Simulation summary

crystal & space group & case & functional & binding energy of one added O atom [eV] & volume that one added O atom takes up [Å³] & change of the cell's net moment with one O atom added [μB] \\
\hline
Ca-Au compound Ca$_4$Au & #12 & interstitial O (O$_\text{i}$) & DFT-r2SCAN & 5.84 & -7.2 & 0.00 \\